Computed values

hexagonal AlBNAs (space group P-6m2, hexagonal) by PBE+D3(BJ) => electron band mass 0.25 mₑ
Cs2LiGaH4F2 (space group C2/m), -2% uniaxial strain along [001] by PBE+D4 => electron band mass 0.60 mₑ
orthorhombic aluminum niobate (space group Pbcn, orthorhombic) by r²SCAN+D3(BJ)-ATM (remark: doubtful) => electron band mass 1.04 mₑ
NaLiNb2O6 (space group R3), +1.5% shear strain between [0001] and [11-20] by GGA-PBEsol => electron band mass 1.16 mₑ
As4Se3S3, two-dimensional (2D) nanosheet, +2% uniaxial strain along a shortest lattice vector by GGA-PBEsol => electron band mass 0.91 mₑ
tetragonal BaCaSn2O6 (space group P4/mmm, tetragonal), on the lattice of SrCaSn2O6 by GGA-PBE => electron band mass 0.19 mₑ
SiGe (space group Cm), +3% shear strain between [010] and [001] by GGA-PBEsol => electron band mass 0.27 mₑ
trigonal mercury telluride (space group P3221, trigonal) by GGA-PBEsol (remark: doubtful) => electron band mass 0.28 mₑ; vs observed: HgTe (zincblende): electron mass 0.03 m_e (density-of-states)
monoclinic GaIn3O6 (space group Pm, monoclinic), +1% uniaxial strain along [100] by optB88-vdW => electron band mass 0.15 mₑ
WMoO6 (space group P21/m), +0.75% biaxial strain in the (001) plane by DFT-LDA => electron band mass 0.54 mₑ
m-zirconia, -2% uniaxial strain along [001] by DFT-LDA (remark: doubtful) => electron band mass 1.46 mₑ
HgMg3S4 (space group P3m1) by GLLB-SC => electron band mass 0.27 mₑ
trigonal HgZn3Te4 (space group P3m1, trigonal) by PBE+D3 => electron band mass 0.05 mₑ
cubic antiperovskite Na3OCl, +2% biaxial strain in the (111) plane, other dimensions held by GGA-PBEsol => electron band mass 0.35 mₑ
orthorhombic Ba2ZrTiO6 (space group Pmm2, orthorhombic), +1.6% uniaxial strain along [100], other dimensions held by GGA-PBEsol => electron band mass 0.75 mₑ
ScFeAl2O6 (space group P-3m1) by rSCAN (remark: not the ground state) => electron band mass 2.20 mₑ